When Ta$_{2}$NbPt$_{3}$Al$_{6}$ in Cmmm, No. 65 is calculated with PBEsol (remark: doubtful: the cell and its end members may not have kept one structure), the energy of mixing from NbPtAl2 and TaPtAl2 in the P4/mmm structure is 0.598 meV/atom.